DFT results

r²SCAN run on Ti3IrN in Pm-3m, no. 221 finished: nearest-neighbour Ti–N distance = 2.03 angstrom, nearest-neighbour Ti–Ir distance = 2.88 angstrom
r²SCAN+U run on CsBa2NpO5 in Immm finished: largest sphere-integrated spin magnetisation = 1.85 μB
r²SCAN run on LaMgAuAl2 in Imm2, no. 44 finished: ε″ (interband, 3 eV) = 12, ε″ (interband, 5 eV) = 7.6
r²SCAN+rVV10 run on TlAc2US6 in R3, no. 146 finished: hole effective mass in the ab plane = 1.4 mₑ, hole eff. mass (c direction) = 3.6 mₑ